Calculations on hafnium on the tantalum site (Hf_Ta) in 2H-TaS2 (1 out of 8) with HISS (remark: doubtful: the cells may differ in a second way, such as a distortion that only some of them made, so their differences needn't come from the stated change) yield a D(E) averaged from about 0.4 eV below to about 0.4 eV above E_F of 0.348 states/eV per atom.
With hybrid DFT (HSE06), we obtain for a nanosheet of PdSnSe4 a theoretical largest gap near E_F of 1.219 eV and a theoretical gap between the highest occupied and lowest unoccupied levels of 1.219 eV.
With hybrid DFT (HSE06), we obtain for the (11-20) surface of CsKNa2Te2 in P-3m1 (10.7 Å film) a surface energy of 0.3 J/m^2.
With DFT (r2SCAN), we obtain for Cu12InGaSn2 in P-6m2 (remark: doubtful: the k-mesh, or the interpolation on it, may be too coarse) a cell length a of 5.390 Å and a unit-cell parameter c of 8.612 Å.
Calculations on the (101) surface of Ti5CrRh4 in P4/mmm (11.7 Å film) with DFT (r2SCAN) (remark: doubtful) yield a total magnetic moment per atom of 0.3 μB per atom.
With DFT (r2SCAN), we obtain for a neutral niobium-on-platinum antisite defect (Nb_Pt) in NbMo4Pt2Cu in P-4m2 (supercell size: 32 atoms) an average outward breathing displacement of the defect's nearest neighbours of 0.010 Å and a max. displacement of host atoms of 0.152 Å.
With DFT-LDA, we obtain for a neutral magnesium-on-lithium antisite defect (Mg_Li) in FrLiMgTe2 in I-4m2 (25-atom supercell, elemental reference states) (remark: doubtful: it includes the strain energy of another functional's geometry) an E_f of 1.7 eV.
Calculations on Ru2IrRhCo5Pt in Cm with TM yield a D(E) averaged from about 0.4 eV below to about 0.4 eV above E_F of 1.296 states/eV per atom, a spin polarisation near the Fermi level of -20.79 % and a highest spin moment of any atom of 1.870 μ_B.
Calculations on carbon on the indium site (C_In) (site 2 of 2) in rhombohedral InSe (1 out of 14) with HSE06+D3(BJ) yield a theoretical largest gap near E_F of 0.738 eV and a theoretical gap between the highest occupied and lowest unoccupied levels of 0.000 eV. In the lab, undoped InSe (γ, R3m) shows a band gap of 1.29 eV.
Calculations on Sr2CuP2O8(001) in C2/m (12.6-Å-thick slab) with hybrid DFT (HSE06) (remark: not the ground state) yield a mean nearest-neighbor separation of 1.706 Å, a distance between the top and bottom atomic planes of the slab of 10.82 Å and a closest atom–atom distance of 1.505 Å.
With r²SCAN+rVV10, we obtain for MgC2(100) in P4_2/mnm (3.9-Å-thick slab) a surface energy of 1.2 J/m^2.
With hybrid DFT (HSE06), we obtain for the (110) surface of Y4ScAu5 in P4/mmm (7.4 Å film) (remark: doubtful: it includes the strain energy of another functional's geometry) a surface energy of 1.1 J/m^2.
With DFT (r2SCAN), we obtain for Co2Pt2Cu3(100) in C2/m (10.2-Å-thick slab) a mean nearest-neighbor separation of 2.527 Å, a distance between the top and bottom atomic planes of the slab of 9.444 Å and a closest atom–atom distance of 2.466 Å.
Calculations on ZrPt5Zn4 in P4/mmm with WC yield a D(E) averaged from about 0.4 eV below to about 0.4 eV above E_F of 0.360 states/eV per atom.
With DFT (PBEsol), we obtain for a neutral bismuth monovacancy (V_Bi) (site 1 of 2) in Sr8ZnBi5 in I-4 (28-atom supercell, elemental reference states) an E_f of 2.3 eV.
With DFT (PBEsol), we obtain for a neutral phosphorus-on-antimony antisite defect (P_Sb) (site 2 of 3) in In8P5Sb3 in Pm (32-atom supercell, elemental reference states) an E_f of -0.5 eV.
Calculations on Ga5NPAs3(010) in Cm (3.8-Å-thick slab) with HSEsol yield a theoretical direct gap E_g,dir of 2.792 eV.
Calculations on RhAgTe4(100) in P2/m (5.1-Å-thick slab) with hybrid DFT (HSE06) (remark: doubtful: it includes the strain energy of another functional's geometry) yield a surface energy of 0.4 J/m^2.
Calculations on Y3InO in P6_3/mmc with DFT (PBEsol) yield a D(E) averaged from about 0.4 eV below to about 0.4 eV above E_F of 0.822 states/eV per atom.
Calculations on Hg2Zn3S4Se(010) in Cm (7.9-Å-thick slab) with DFT (PBEsol) yield a theoretical band gap of 1.5 eV.
Calculations on bromine on the sulfur site (Br_S) (site 1 of 4) in Ga8TeSe3S4 in Pm (1 out of 8) with HSE06+D3(BJ) yield a theoretical largest gap near E_F of 0.750 eV and a theoretical gap between the highest occupied and lowest unoccupied levels of 0.000 eV.
Calculations on a neutral gold-on-tellurium antisite defect in Au2AgAlTe4 in I-42m, tetragonal (simulation box of 32 atoms) with MS-B86bl yield a D(E) averaged from about 0.4 eV below to about 0.4 eV above E_F of 0.511 states/eV per atom.
With hybrid DFT (HSE06), we obtain for manganese on the iridium site (Mn_Ir) in IrO2 in P4_2/mnm (1 out of 8) a highest spin moment of any atom of 2.857 μ_B.
Calculations on a (001) film of BaSnBi2 (about 9 Å thick (on the ordered crystal's own axes), with P for the outermost Bi) with rMS-RPBEl (remark: doubtful: the cells may differ in a second way, such as a distortion that only some of them made, so their differences needn't come from the stated change) yield a D(E) averaged from about 0.2 eV below to about 0.2 eV above E_F of 0.579 states/eV per atom.
Calculations on Hf5Se4 in I4/m with hybrid DFT (HSE06) yield a D(E) averaged from about 0.4 eV below to about 0.4 eV above E_F of 0.362 states/eV per atom.
With DFT-LDA, we obtain for IrCo3Ni in Cm a total magnetic moment per atom of 1.1 μB per atom.
With hybrid DFT (HSE06), we obtain for a slab cut parallel to the (110) plane of Mg3Zn2In (~9 Å thick, indexed on the ordered crystal's axes, outermost Mg replaced by Li) a theoretical band gap of 0.0 eV.
With DFT-LDA, we obtain for a neutral Ti vacancy (site 3 of 4) in Ti3Te5 in P-1 (32-atom cell) a D(E) averaged from about 0.4 eV below to about 0.4 eV above E_F of 0.701 states/eV per atom.
With r²SCAN+D3(BJ), we obtain for a nanosheet of VSnS4 in Pmn2_1 (1-layer slab) a total magnetic moment per atom of 0.2 μB per atom.
With DFT-LDA, we obtain for MgSc2Se(11-20) in R-3m (3.6-Å-thick slab) a D(E) averaged from about 0.2 eV below to about 0.2 eV above E_F of 1.497 states/eV per atom.
With PBEsol+DMFT, we obtain for tantalum on the molybdenum site (Ta_Mo) (site 2 of 2) in NaMoO2 in P-1 (1 out of 8) a largest local d moment surviving at long times in the paramagnet of 0.452 μ_B and a largest equal-time local magnetic moment of any d shell of 1.624 μ_B.
With hybrid DFT (HSE06), we obtain for CsGaSe2(001) in C2/c (11.3-Å-thick slab) a surface energy of 0.3 J/m^2.